{"formula": "K7Th6F31", "sg": "R3", "xc": "DFT-r2SCAN", "density [g/cm³]": 5.26, "energy above competing phases [meV/atom]": -5, "cohesive energy [eV/atom]": 5.64}
{"formula": "KInThCl6", "sg": "P-62c", "xc": "r²SCAN+rVV10", "density [g/cm³]": 4.23, "energy above competing phases [meV/atom]": 9, "cohesive energy [eV/atom]": 4.15}